Computed values

| formula | symmetry | case | theory | theoretical minimum direct band gap [eV] |
|---|---|---|---|---|
| ordered Mg0.375Zn0.625O | Pm | -2% [001] uniaxial strain | PW91 | 1.764 |
| ZrSiC2 | R3m | +0.75% [0001] uniaxial strain | GLLB-SC | 2.045 |
| In2Ga2Se3Te | P3m1 | +0.75% shear strain between [1-100] and [0001] | r2SCAN+D3(BJ) | 0.225 |
| ordered Ge1.5Si1.5N4 | Pm | - | HSE06@PBE | 4.656 |